Simulation summary

| Compound | Space group | Theory | Remark | Result |
|---|---|---|---|---|
| Mg5Zn6Al | Immm | DFT-r2SCAN | elastically unstable | single-crystal elastic constant C11 99.4 GPa; single-crystal elastic constant C12 53.0 GPa; single-crystal elastic constant C13 17.5 GPa; single-crystal elastic constant C22 71.9 GPa; single-crystal elastic constant C23 60.0 GPa; single-crystal elastic constant C33 103 GPa |
| rhombohedral La2AgIrO6 | R-3, #148 | DFT-r2SCAN | - | single-crystal elastic constant C11 181 GPa; single-crystal elastic constant C12 121 GPa; single-crystal elastic constant C13 64.8 GPa; single-crystal elastic constant C33 135 GPa; single-crystal elastic constant C44 11.9 GPa; single-crystal elastic constant C14 -3.4 GPa |